hybrid DFT (HSE06) gives the yttrium iridium germanide YIrGe (space group Pnma, no. 62) a calculated E$_{gap}$ of 0.0 eV.
DFT (r2SCAN) gives Mg2HgZnS4 (space group I-42m) a bulk elastic modulus of 64 GPa.